Cu3Au-type Ni3Sn | PET-OMAD-S (machine-learned potential) | incompressibility: 174 GPa
Nb3Mo (#12) | LDA | density of states within about 0.4 eV of the Fermi energy: 1.001 states/eV per atom